uncovered (10-10) surface of hexagonal wurtzite-type ZnO, ordered monolayer of the phosphonic acid C6H6F9O3P (R-PO(OH)2 → RPO3H* + H*, R = 1H,1H,2H,2H-perfluorohexyl, H* on a surface anion), molecular coverage 2.98 nm⁻², 1 per periodic cell by r2SCAN+rVV10 on rev-vdW-DF2 geometries (remark: not checked against measurements) => per-molecule reaction energy ΔE$_r$ (from the uncoated surface and gaseous reactant, ΔE$_r$ < 0 favorable) -4.11 eV